ZrTiN2 in Pmmn, (010) surface, 8.9 Å film by optB86b-vdW -> workfunction 2.69 eV
gallium(II) sulfide, neutral vacancy on the Ga sublattice (VGa) in a sheet, S-rich case, periodic cell with 36 atoms by SevenNet-l3i5 (machine-learned potential) -> defect formation enthalpy ΔHf 1.51 eV
TiPtSi in F-43m, (110) surface, 6.3 Å film by revPBE -> theoretical VBM–CBM gap 0.00 eV
Mn3Sn in P63/mmc, No. 194, (0001) face, 4.2-Å-thick slab by PBE -> density of states within about 0.2 eV of the Fermi energy 1.194 states/eV per atom, spin polarisation of the electronic states near the Fermi level 1.28 %, maximum site-projected spin moment 3.241 μ_B
RuCoSi2 in P21, No. 4 by LDA (remark: doubtful: it includes the strain energy of another functional's geometry) -> formation energy per atom -0.65 eV atom⁻¹
orthorhombic tridymite (SiO2) in C2221, (110) surface, 4.4 Å film by PBE+D3 -> IP 8.38 eV [lab value: SiO2 (amorphous): ionisation energy 9.4 eV]
pyrite-type platinum diantimonide, (111) face, 11.2-Å-thick slab by PBEsol (remark: doubtful: the cells may differ in a second way, such as a distortion that only some of them made, so their differences needn't come from the stated change) -> workfunction 4.51 eV
hafnium silicate in I41/amd, No. 141, (110) face, 9.2-Å-thick slab by PBEsol -> electron affinity (EA) 3.22 eV
hafnium titanate in C2, No. 5, (100) face, 9.7-Å-thick slab by HSEsol -> IP 8.82 eV
Cd3SeTe2 in Imm2, No. 44 by HSE06@PBE -> theoretical VBM–CBM gap 1.16 eV
VCr2O6 in P42/mnm, No. 136, (001) face, 8.6-Å-thick slab by rSCAN (remark: doubtful: it includes the strain energy of another functional's geometry) -> surface energy per unit area 1.63 J/m2
BiRuO3 in R3c, No. 161, substitutional Hf on the Bi site (HfBi), 1/6 substitution by rVV10 (remark: doubtful) -> density of states within about 0.4 eV of the Fermi energy 0.565 states/eV per atom